DFT (LDA) gives Hf3Ta3Zr2V (R3) (remark: doubtful: it includes the strain energy of another functional's geometry) a ΔH_mix relative to HfTaZr (P3m1) and HfTaV (P3m1) of -21.64 meV per atom.